[r2SCAN+rVV10] CuCoMnTe3 in P21/m: exfoliation energy = 21.1 meV/Å², exfoliation energy = 73 meV/atom, layer states at Fermi level = 0.29 per eV per atom, layer work function = 4.90 eV, layer net moment = 1.63 μB per formula unit
[r2SCAN+rVV10] calcium hydride iodide in #129: exfoliation energy = 15.1 meV/Å², exfoliation energy = 40 meV/atom, layer ionisation energy = 6.81 eV